bare (0001) surface of θ-TaN ending in an Ta layer, ordered monolayer of the carboxylic acid C7H6O2 (R-COOH → RCOO* + ½ H2, R = phenyl), molecular coverage 3.84 nm⁻², 2 per periodic cell | rev-vdW-DF2 (remark: not checked against measurements; the uncoated surface has a lower, rebuilt form; a carboxylate has bent over, and binds through its carbon too; a ring has leant over, and binds through its carbons) | grafting energy per molecule from the vapour onto the ungrafted surface (favourable when negative) -3.65 eV | reaction energy per unit area relative to the uncoated surface and gas-phase molecules (negative = favorable) -14.0 eV/nm²
pristine (111) facet of Au, ordered monolayer of the alcohol C8H18O (R-OH → RO* + ½ H2, R = octyl), molecular coverage 5.49 nm⁻², 2 per periodic cell | BEEF-vdW on rev-vdW-DF2 geometries (remark: not checked against measurements; without the herringbone reconstruction) | grafting energy per molecule from the vapour onto the ungrafted surface (favourable when negative) 0.79 eV | substrate work function before coating 5.37 eV
pristine (110) facet of Mo, ordered monolayer of C6H6O (R-OH → RO* + ½ H2, R = phenyl), molecular coverage 4.77 nm⁻², 2 per periodic cell | rev-vdW-DF2 (remark: not checked against measurements) | grafting energy per molecule from the vapour onto the ungrafted surface (favourable when negative) -1.98 eV | reaction energy per unit area relative to the uncoated surface and gas-phase molecules (negative = favorable) -9.5 eV/nm² | substrate work function before coating 4.84 eV
bare hexagonal La$_{2}$O$_{3}$(0001), ordered monolayer of the sulfonic acid C10H5F17O3S (R-SO3H → RSO3* + H*, R = 1H,1H,2H,2H-perfluorodecyl, H* on a surface anion), molecular coverage 3.74 nm⁻², 2 per periodic cell | optB88-vdW on rev-vdW-DF2 geometries (remark: not checked against measurements; includes a rearrangement of the surface) | grafting energy per molecule from the vapour onto the ungrafted surface (favourable when negative) -3.89 eV